DFT results

crystal, case, functional, remark, result
Ga-Zn-O in the amorphous phase (Ga:Zn at. ratio 2:1), "Ga atom (bonded to 4 O; 3.82 Å from the defect) at interstitial H (charge +1; as a hydroxyl; nearest metals Zn at 2.4 Å, Zn at 2.5 Å, Ga at 2.6 Å, Zn at 2.7 Å and Ga at 3.0 Å)", HSE06 on r²SCAN geometries, such values missed their lab check; a learned potential made the glass; includes a lasting rearrangement of the glass, C_Q (e²qQ/h) of ⁷¹Ga -13.4 MHz
In-Ga-O in the amorphous phase (In:Ga at. ratio 1:5), "Ga atom (bonded to 5 O; 3.02 Å from the defect) at interstitial H (charge +1; as a hydroxyl; nearest metals Ga at 2.2 Å, Ga at 2.5 Å, In at 2.6 Å, Ga at 2.8 Å and Ga at 3.0 Å)", r²SCAN, such values missed their lab check; a learned potential made the glass, C_Q (e²qQ/h) of ⁷¹Ga -13.7 MHz; ηQ 0.37
a-Ga2O3, "Ga atom (bonded to 6 O; 3.94 Å from the defect) at interstitial H (charge -1; as H on metal; nearest metals Ga at 1.7 Å, Ga at 1.8 Å, Ga at 2.6 Å, Ga at 2.9 Å and Ga at 3.2 Å)", LAK on r²SCAN geometries, such values missed their lab check; a learned potential made the glass; usually not the lowest form at this charge, C_Q (e²qQ/h) of ⁷¹Ga -21.2 MHz